First-principles data

r2SCAN meta-GGA run on Cd/InP(001) stack finished: interfacial energy γ = 0.434 J/m²
r2SCAN meta-GGA run on TiGe2 on ZnS(001) finished: interfacial energy γ = 0.597 J/m²
r2SCAN meta-GGA run on TiN/CdSe(0001) stack finished: interfacial energy γ = 1.26 J/m²
r2SCAN meta-GGA run on Sc5Si3/Si(001) stack finished: interfacial energy γ = 0.861 J/m²
r2SCAN meta-GGA run on Ru/CdS(10-10) stack finished: interfacial energy γ = 1.34 J/m²
r2SCAN meta-GGA run on Pt on GaSb(001) finished: interfacial energy γ = -1.38 J/m²
r2SCAN meta-GGA run on W/Si(001) stack finished: interfacial energy γ = 1.58 J/m²
r2SCAN meta-GGA run on Re/BAs(110) stack finished: interfacial energy γ = 2.03 J/m²